Computed values

Crystal; Symmetry; Case; experiment; Method; Remark; Result
Ta₃Ge₄Si₂; C2; -; -; PET-OMat-S (machine-learned potential); -; volume per atom 15.9 A^3/atom
C49 TiSi₂; Cmcm; (001) facet, 3.6 Å thick film; TiSi2 (Fddd): work function = 4.1 eV; r2SCAN meta-GGA; -; E_vac − E_F 4.32 eV
Heusler LiAg₂Sn; -; (110) facet, 6.9 Å thick film; -; DFT (PBE); doubtful: it includes the strain energy of another functional's geometry; surface energy per unit area 0.63 J/m2
NbNiAl₂; I4̄m2; (100) facet, 5.7 Å thick film; -; r2SCAN meta-GGA; doubtful: it includes the strain energy of another functional's geometry; surface energy per unit area 2.02 J/m2
rutile OsO₂; -; H-for-O substitution (H_O), 1 in every 16 substituted; -; vdW-DF-C09; doubtful: it includes the strain energy of another functional's geometry; energy of substitution 3.52 eV
Ta₃VO₈; Cmmm; neutral O monovacancy (v_O) (site 1 of 3), 24-atom simulation cell; -; DFT (PBE); -; "average DOS within approximately ±0.4 eV of the Fermi level 0.347 states/eV per atom; spin polarization near E_F 37.85 %; net spin magnetisation per cell 5.75 μB; highest spin moment of any atom 2.201 μB"
IrNiSi; P6̄2m; -; -; DFT (PBEsol); -; volume per atom 12.1 A^3/atom
L10 CoNi; -; (110) facet, 6.9 Å thick film; -; DFT (PBEsol); -; "average DOS within approximately ±0.2 eV of the Fermi level 1.262 states/eV per atom; spin polarization near E_F -78.37 %; highest spin moment of any atom 1.942 μB"